Calculated properties

[PBEsol] Mn3Sb (Pm-3m): net spin moment = 1.50 Bohr magnetons per atom
[r²SCAN] NiRu2Ge2Si (P3m1), 12 GPa: DOS within ~0.2 eV of EF = 0.907 states/eV per atom
[r²SCAN] AuCu3-type Ga3Lu: bulk modulus B0 = 77 GPa
[PET-MAD-S 1.6 (machine-learned potential)] dihafnium sulfide (Hf2S) (P63/mmc), (11-20) in-plane biaxial strain of +1.5%: energy relative to the unstrained structure = 6.643 meV/atom, mean biaxial stress (tension positive) = 3.588 GPa
[rVV10] W4SeTe7 (P3m1): calculated density = 9.116 g/cm^3, mean NN distance = 2.738 Å, a = 3.565 Å, lattice parameter c = 28.26 Å, W-site bond length averaged over the 6 nearest neighbours = 2.745 Å
[TPSS] Au6CTe (P-6m2) (remark: doubtful: it includes the strain energy of another functional's geometry): formation energy per atom = 0.81 eV/atom
[PBE+D3] TlAlPAs (P3m1): G_VRH = 28.78 GPa, modulus of elasticity (Hill average) = 74.15 GPa, C11 = 97.76 GPa, C12 = 41.28 GPa, C13 = 30.37 GPa, C33 = 126.8 GPa
[PBE] ReMoS6 (P4/m): formation energy per atom = -0.24 eV/atom
[r²SCAN+D3(BJ)] BAl3Sb2As2 (Amm2): V/N = 23.1 Å³/atom
[LDA] ZnPbTe2 (P3m1) (remark: doubtful: it includes the strain energy of another functional's geometry): formation energy per atom = -0.20 eV/atom
[LDA] gamma-indium monoselenide: V/N = 28.2 Å³/atom
[Tersoff (force field)] ST12 germanium, +2.4% [110] uniaxial strain, lateral dimensions fixed (remark: without LO-TO splitting): highest Γ-point phonon frequency = 283 1/cm [experiment: unstrained Ge (diamond, Fd-3m): highest zone-centre phonon = 300.7 cm⁻¹ (single crystal, 298 K, Raman scattering)]